First-principles data

Compound; Space group; System; Method; Remark; Highest-frequency Γ mode without LO–TO splitting [cm^-1]
trigonal InAl₃P₃Bi; P3m1; at p = 1.5 GPa; GFN1-xTB (tight binding); without LO-TO splitting; 379
orthorhombic CuSi; Immm; at p = 7.5 GPa; PBEsol; without LO-TO splitting; 466
NaLiSeO4; I-4; -; r2SCAN; without LO-TO splitting; 869
AgBGeO4; I-4; -; PET-OMAD-S (machine-learned potential); without LO-TO splitting; 902
trigonal InScMo₂O₈; P-3m1; -; BLYP; without LO-TO splitting; 929
hexagonal close-packed Ti; -; +0.5% strain applied along the [11-20] axis; MACE-MPA-0 (machine-learned potential); without LO-TO splitting; 115
monoclinic CsNa₂Sc₃Se₆; Cm; -; PET-OMat-S (machine-learned potential); without LO-TO splitting; 272
rhombohedral AuSn₂Sb; R-3m; -; PBEsol; without LO-TO splitting; 121
cubic Ba₂AuCu; Fm-3m; keeping the Ca₂AuCu lattice; SevenNet-l3i5 (machine-learned potential); without LO-TO splitting; 113
Al4Ga; I4/m; -; PBEsol; without LO-TO splitting; 296
rhombohedral Cs₄BeSb₂; R-3m; -; PET-OMat-S (machine-learned potential); without LO-TO splitting; 675
orthorhombic InGaPSb; Pmm2; keeping the InGaAsSb lattice; PBEsol; without LO-TO splitting; 290
rhombohedral Mg₄ZnS₃Se₂; R3m; -; PBEsol; without LO-TO splitting; 393
rhombohedral PbSc₂RuO₆; R3; ε_biax = +2% in the (0001) plane; r2SCAN; without LO-TO splitting; 614
tetragonal Al₂CTe; P-4m2; -; PBEsol; without LO-TO splitting; 653
cubic Ce₃CoSn; Pm-3m; -; PET-OMat-S (machine-learned potential); without LO-TO splitting; 176
monoclinic Ca₄Pd₄ZnHg; C2/m; -; PBEsol; without LO-TO splitting; 221
tetragonal K₂SCl₄; I4/mmm; -; PBEsol; without LO-TO splitting; 265
tetragonal Ni₂InAuSn₂; P-4m2; keeping the Cu₂InAuSn₂ lattice; HSE06; without LO-TO splitting; 175
SrTaP2O8; C2/m; -2% biaxial strain in the (001) plane; PET-OMAD-S (machine-learned potential); without LO-TO splitting; 1172
Ba4SbICl4; Cm; +1.5% uniaxial strain along [010]; PBEsol; without LO-TO splitting; 186
Al4Se4BrClI2; P1; on the lattice of Al4Te4BrClI2; HSE06+D3(BJ); without LO-TO splitting; 542
rhombohedral InAlN₂; R3m; ε_biax = +0.8% in the (10-10) plane; r2SCAN; without LO-TO splitting; 722
tetragonal RhPdZnAl; P4mm; -; N12; "doubtful: it relaxed to a cell whose proportions differ from the given one's by over 8%; without LO-TO splitting"; 309
orthorhombic In₄AlPAs₄; Imm2; +2% strain applied along the [100] axis; PBEsol; without LO-TO splitting; 338
hexagonal Ca₂HgCuP₂; P-6m2; -; HSE06; without LO-TO splitting; 321
cubic Ca₆Si₂O; Fm-3m; -; r2SCAN; without LO-TO splitting; 372
cubic BaNbO₃; -; -; r2SCAN; without LO-TO splitting; 523
HfTi2C2N; P3m1; -; PET-OMat-S (machine-learned potential); without LO-TO splitting; 654
tetragonal Sn₈PbSi; I-4; keeping the Sn₈GeSi lattice; r2SCAN; without LO-TO splitting; 339
TiMnRhSi; F-43m; -; MACE-MPA-0 (machine-learned potential); without LO-TO splitting; 322
trigonal Nb₂CuCS₂; P3m1; ε_biax = -1.5% in the (11-20) plane; HSE06; without LO-TO splitting; 668